Calculated properties

1. α-cristobalite SiO2(101) surface with 4.9 NH2 groups per nm², etch step (*O)2Si(OH)2 + H2O(g) + H2O(g) → (*O)Si(OH)3 + *OH + H2O(g) (H2O breaking the Si-O back bond, with a second H2O as the proton's relay; once the site has reacted with 1 H2O), cell area 1.63 nm²: RPBE//r2SCAN+rVV10 (remark: not checked against measurements; a better way to the gas may need less; the surface is metastable, as it has a lower form) desorption energy of the gaseous product 0.34 eV